Simulation summary

At the DFT-HSE06 level, In3Ga2AlP6 (space group P3m1) shows a calculated minimum direct energy gap of 1.427 eV.
According to DFT (LDA), SrO4Br2 (space group Ccce) (on the lattice of SrO4Cl2) has a calculated minimum direct energy gap of 1.792 eV.
At the MN15-L level, SrCa2F6 (space group P-31m) (+0.8% biaxial strain in the (0001) plane) shows a calculated minimum direct energy gap of 6.339 eV.
According to r2SCAN+D3(BJ)-ATM, Y2ZnGeO6 (space group R3) has a calculated minimum direct energy gap of 4.336 eV.
According to DSH, Rb2InSbTe4 (space group P2/m) (on the lattice of Rb2YSbTe4) has a calculated minimum direct energy gap of 1.617 eV.
At the DSH+SOC level, zinc-blende beryllium selenide (-0.5% biaxial strain in the (001) plane) shows a calculated minimum direct energy gap of 5.842 eV. In the lab, unstrained BeSe (zincblende, F-43m) shows a smallest direct gap of 5.5 eV (direct gap at zone centre).
According to DFT-HSE06, CdInPS (space group R3m) has a calculated minimum direct energy gap of 1.375 eV.
According to HSE03, chalcopyrite AgInSe2 (space group I-42d) (-3% uniaxial strain along [110]) has a calculated minimum direct energy gap of 0.824 eV. When unstrained AgInSe2 (chalcopyrite, I-42d) is measured, the band gap is 1.24 eV.
At the DFT (LDA) level, GeTiO4 (space group Cmmm) (on the lattice of GeSiO4) shows a calculated minimum direct energy gap of 1.510 eV.
According to SCAN0, Rb2SF4Br2 (space group I4/mmm) (on the lattice of Rb2SeF4Br2) has a calculated minimum direct energy gap of 2.926 eV.
At the mBJ level, Ag3AlGa2O6 (space group C2/m) (+2% uniaxial strain along [001]) shows a calculated minimum direct energy gap of 2.038 eV.
At the DFT-HSE06 level, BaZn2N2 (space group P-3m1) shows a calculated minimum direct energy gap of 1.810 eV.